Computed values

Within r2SCAN + transition-state theory with a kT/h prefactor, a threefold-coordinated Si with two C and one N neighbours and an unpaired dangling bond, near the nitrided SiO2/4H-SiC(11-20) interface (0.6 Å into the 4H-SiC from interface 2, total charge 0, reaction: Si• + HF → Si-F + H) (remark: one path at one site in one model; not checked against measurements) is found to have an order of magnitude, log10(k/s⁻¹), of the forward rate with zero-point vibrational energy correction at 125 °C of 5.5, an order of magnitude, log10(k/s⁻¹), of the forward rate with zero-point vibrational energy correction at 400 °C of 8.7, a log10 of the reverse-reaction rate per second with zero-point vibrational energy correction, 125 °C of -8.6 and a log10 of the reverse-reaction rate per second with zero-point vibrational energy correction, 400 °C of 0.4. Within DD-PBE0 on HSE06 geometries, a vacancy of Al in wurtzite AlN (P63mc) (charge -2, spin 1/2, about Cs symmetry, nucleus: Al with 4 N at 1.87 to 1.90 Å, 1.87 Å from the atom with the most spin, mean of 2 alike) is found to have an e²qQ/h of ²⁷Al of 3.85 MHz and a net spin within the atom's Voronoi cell of 0.000 electrons. Within r2SCAN-D4//ωB97X-D3(BJ), the gas-phase dissociative ionization e⁻ + PEt2 → PEt + C2H5⁺ + 2 e⁻ (remark: not checked against measurements) is found to have an Eth (thermochemical, 0 K) of 10.88 eV. The band of the Si-H stretch of SiH2 bonded to two O (2 modes per cell) at the reacting site after the step O-H* + O-SiH3* → (O)2SiH2* + H2 (earlier: SiH3(NiPr2) binds at O-H and loses NiPr2 as HNiPr2) on amorphous SiO2 surface with 4.1 OH groups per nm² (in-plane cell area of 1.5 nm²) was studied in DFT-PBEsol (remark: one small patch, and a learned potential made the glass; the product may have lower forms), where its d_avg of the bonds involved in the stretching mode equals 1.489 angstrom. an isolated neutral V–Cr atom pair (lowest-energy electronic solution found) was studied in scalar-relativistic r2SCAN, where its energy spacing of the two most stable electronic configurations identified at an interatomic distance of 0.2 Å equals 0.17 eV, its energy spacing of the two most stable electronic configurations identified at an interatomic distance of 0.25 Å equals 0.20 eV, its energy spacing of the two most stable electronic configurations identified at an interatomic distance of 0.3 Å equals 0.76 eV, its energy spacing of the two most stable electronic configurations identified at an interatomic distance of 0.35 Å equals 0.02 eV, its energy spacing of the two most stable electronic configurations identified at an interatomic distance of 0.4 Å equals 0.76 eV and its energy spacing of the two most stable electronic configurations identified at an interatomic distance of 0.5 Å equals 0.72 eV. the CH3 adlayer on the Mo/N-terminated β-Mo2N(001) surface (in-plane cell area 1.08 nm²) was studied in rev-vdW-DF2, where its electron work function at a surface coverage of 9.3 nm⁻² equals 4.84 eV, its average QTAIM (Bader) charge per adsorbate at 9.3 nm⁻² equals -0.37 e, its electron work function at a surface coverage of 11.1 nm⁻² equals 4.91 eV and its average QTAIM (Bader) charge per adsorbate at 11.1 nm⁻² equals -0.34 e. gaseous Ru(Me-amd)(CO) (name: carbonyl(N,N'-dimethylacetamidinato)ruthenium) was studied in binary-encounter-Bethe (BEB) theory on Hartree-Fock orbitals with an ωB97M-V threshold (remark: not checked against measurements; Hartree-Fock's electronic state may differ from DFT's), where its electron-impact total ionization cross section (TICS) at 8 eV equals 0.282 Å², its electron-impact total ionization cross section (TICS) at 10 eV equals 0.885 Å², its electron-impact total ionization cross section (TICS) at 12 eV equals 1.95 Å², its electron-impact total ionization cross section (TICS) at 15 eV equals 3.94 Å², its electron-impact total ionization cross section (TICS) at 20 eV equals 8.35 Å² and its electron-impact total ionization cross section (TICS) at 30 eV equals 15.2 Å². Within detailed balance with unit sticking on rev-vdW-DF2, MoOCl4 adsorbed on Si-terminated Mo5Si3(110) (remark: this method missed its lab check on binding energies) is found to have a base-10 logarithm of the desorption rate constant in s⁻¹ at 200 °C of -17.6, a base-10 logarithm of the desorption rate constant in s⁻¹ at 300 °C of -11.3 and a base-10 logarithm of the desorption rate constant in s⁻¹ at 400 °C of -6.9. the reaction FeF2(CO)3(g) + e⁻ → FeF(CO)3⁺(g) + F(g) + 2e⁻ was studied in PBE0-D3(BJ)//ωB97X-D3(BJ) (remark: not checked against measurements), where its Eth (thermochemical, 0 K) equals 11.41 eV. an isolated pair of neutral Cl and Re atoms (lowest electronic state found, relative to the separate atoms) was studied in scalar-relativistic ωB97M-V (remark: not checked against measurements; lacks spin-orbit coupling, which matters here), where its interatomic potential at 1 Å equals 132.7 eV, its interatomic potential at 1.1 Å equals 83.92 eV, its interatomic potential at 1.2 Å equals 52.89 eV, its interatomic potential at 1.3 Å equals 33.27 eV, its interatomic potential at 1.4 Å equals 20.59 eV and its interatomic potential at 1.5 Å equals 11.90 eV. Within r2SCAN+rVV10, a 3-layer stack of BN in Ab Ba Ab stacking (stacking listed bottom to top, anions in uppercase) (remark: not checked against measurements) is found to have a proportion of the conduction-band-edge state localised in layer 2 from the bottom of 54 % and a proportion of the conduction-band-edge state localised in layer 3 from the bottom of 23 %. A Ga atom (bonded to 4 O; 3.34 Å from the defect) at an O vacancy (charge 0; the missing O was bonded to 2 Ga and 1 Zn; nearest metals Ga at 1.5 Å, Ga at 1.7 Å, Zn at 2.2 Å, Ga at 3.2 Å and Ga at 3.3 Å) in amorphous gallium zinc oxide with an atomic Ga:Zn ratio of 2:1 was studied in DFT-r2SCAN (remark: not checked against measurements; a learned potential made the glass; with the core hole its sign may differ), where its Ga 1s binding energy shift without final-state effects, relative to the Ga average in the defect-free film equals -0.14 eV and its initial-state ΔBE(Ga 1s) vs. the same atom without the defect equals -0.09 eV.